{"formula": "gas-phase dissociation MoCl4(NCMe)2 → MoCl4(NCMe) + MeCN", "case": "NCMe: acetonitrile", "xc": "r2SCAN-D4//ωB97X-D3(BJ)", "remark": "not checked against measurements", "bond dissociation energy D_0 [eV]": 0.59}
{"formula": "amorphous HfO2 with 6.7 OH per nm²", "case": "H2 adsorbed on a full inhibitor layer of bis(dimethylamino)dimethylsilane (bound by SiMe2(NMe2)2 + H* → SiC4H12N* + C2H7N; 1.7 per nm²), 1.19 nm² cell", "xc": "r2SCAN+rVV10", "remark": "one patch of a glass that a learned potential made", "difference in cell dipole moment, after minus before adsorption (positive if its positive end points outward) [e Å]": 0.00, "ΔZPE for adsorption [eV]": 0.04, "ΔS_ads (harmonic, 250 °C, 1 bar) [J/(mol K)]": -57}